DFT results

NaGaCr2O4 in R3m was studied in r2SCAN+U (remark: the magnetic order is undecided), where its largest atomic magnetic moment equals 2.47 Bohr magnetons, its net magnetization equals 0.00 T, its magnitude of the spin polarization at the Fermi level equals 0.00 % and its ferromagnetic stabilization energy relative to the lowest competing magnetic order equals -27 meV per magnetic atom.
Sr3Nb2As4 in P21/m was studied in r²SCAN (remark: the magnetic order is undecided), where its largest atomic magnetic moment equals 0.18 Bohr magnetons, its net magnetization equals 0.02 T, its magnitude of the spin polarization at the Fermi level equals 1 % and its ferromagnetic stabilization energy relative to the lowest competing magnetic order equals 0.0 meV per magnetic atom.